DFT results

| Compound | Symmetry | System | Theory | Work function [eV] |
|---|---|---|---|---|
| NbNi<sub>4</sub>As<sub>2</sub>(201) | No. 136 | NM calculation | r2SCAN meta-GGA | 4.7 |
| Co<sub>2</sub>HfGe(112) | No. 63 | - | r2SCAN meta-GGA | 4.3 |